Simulation summary

| formula | space group | system | functional | remark | result | measured |
|---|---|---|---|---|---|---|
| tetragonal TaAs (tantalum arsenide) | I41md | (110) surface, film 6.1 angstroms in thickness | PBEsol | - | work function 4.17 eV | - |
| tetragonal SnSi2Ge3 | I-4m2 | - | PBEsol | - | lattice constant a 4.050 Å; lattice constant c 17.25 Å; density 4.611 g/cm³; mean distance to the nearest neighbour 2.456 Å; shortest distance between two atoms other than H 2.427 Å | - |
| orthorhombic CsBaI3 | Pnma | (010) surface, film 10.5 angstroms in thickness | r2SCAN | - | ionization potential 6.06 eV | - |
| Mg2Zn2S3Se | P3m1 | (11-20) surface, 5.9 Å film | PBE0@PBE | - | calculated band gap 4.48 eV | - |
| tetragonal TaSbO4F2 | I-42m | - | SevenNet-0 (machine-learned potential) | - | highest zone-centre vibration of the computed cell 967.4 cm⁻¹ | - |
| monoclinic Sc4In4AlGaN10 | Pm | - | PBEsol | - | mean distance from Al to its 6 nearest neighbours 2.143 Å; mean distance from Ga to its 6 nearest neighbours 2.182 Å | - |
| tetragonal Bi2Pd | I4/mmm | - | vdW-DF-cx | - | density of states within about 0.2 eV of the Fermi level 0.388 states/eV per atom; mean Fermi velocity 9.458 10⁵ m/s | - |
| WS2 (tungsten disulphide) | - | 2D form | LDA | - | ionization potential 5.94 eV | - |
| hexagonal CdZn2O3 | P63mc | neutral interstitial cadmium, periodic cell with 36 atoms | PBEsol | - | largest shift of a host atom 1.691 Å | - |
| hexagonal NbMoCN | P63mc | substitutional phosphorus impurity at the carbon site, sublattice concentration 1/8 | PBEsol | - | density of states within about 0.4 eV of the Fermi level 0.294 states/eV per atom | - |
| PtGe2 | - | (100) film, about 12 Å thick, with Al for the outermost Ge | PBE | - | calculated band gap 0.00 eV | - |
| tetragonal Ba2S3 | I41md | (110) surface, film 4.3 angstroms in thickness | PBEsol | - | ionization potential 4.31 eV | - |
| Al5P3As2 | - | (100) surface slab, ~8 Å thick ({110} of the parent cubic lattice), outermost As replaced by N | PBEsol | - | calculated smallest direct gap 1.400 eV | - |
| beta-Si3N4 | P63/m | Se substituting for N (site 1 of 2), 1 in 16 | PBE | - | lattice constant a 7.843 Å; lattice constant c 2.964 Å; mean distance from the doped site to its 3 nearest neighbours 2.316 Å; change in volume per atom 5.206 % | - |
| PbMnO4 | Cmmm | Bi substituting for Mn, under -1.2% of biaxial strain in the (001) plane ({001} on the underlying tetragonal axes), 1 in 4 | PBE0 | doubtful: the moment doesn't fit the electron count, so bands are partly filled on this k-mesh | calculated widest gap near the Fermi level 0.523 eV; calculated gap between filled and empty levels 0.000 eV; net spin moment of the cell 8.5 μB; largest spin moment on one atom 3.157 μB | - |
| orthorhombic ScNbSi4 | Amm2 | (010) surface, film 5.5 angstroms in thickness | LDA | - | density of states within about 0.2 eV of the Fermi level 0.836 states/eV per atom | - |
| cubic Fe (iron) | Fm-3m | (001) surface, film 5.1 angstroms in thickness | PBEsol | doubtful | work function 5.06 eV | Fe (Im-3m): work function 4.4 eV ((001) face, approximate value) |
| tetragonal BaMn2P2 | I4/mmm | (101) surface, film 7.2 angstroms in thickness | PBEsol | - | calculated band gap 0.00 eV | - |
| Ni3Fe | - | (111) surface slab, ~8 Å thick | PBEsol | - | lattice constant a 4.932 Å; mean distance to the nearest neighbour 2.417 Å; height between the outermost atoms 5.981 Å | - |
| CsCl-type VMn | - | neutral vanadium-on-manganese antisite defect, periodic cell with 32 atoms | SCAN | doubtful: the average over energy may be far from the value at the Fermi level itself, and can even change the other way | density of states within about 0.4 eV of the Fermi level 0.416 states/eV per atom | - |
| monoclinic CoNiSi2 | P21 | (100) surface, film 13.2 angstroms in thickness | AM05 | doubtful: it includes the strain energy of another functional's geometry | surface energy 2.48 J/m² | - |
| rhombohedral Ba2PCl | R-3m | (11-20) surface, film 6.9 angstroms in thickness | PBEsol | - | surface energy 0.68 J/m² | - |
| trigonal MgCdZnO3 | P3m1 | neutral interstitial lithium, 36-atom supercell, elemental reference states | PBEsol | - | defect formation energy -1.25 eV | - |
| ZrSiO4 | Imm2 | neutral O vacancy (site 2 of 4), 36-atom cell | r2SCAN | - | calculated widest gap near the Fermi level 4.782 eV; calculated gap between filled and empty levels 4.782 eV | undoped ZrSiO4 (body-centred tetragonal, I41/amd): band gap 6.5 eV (approximate) |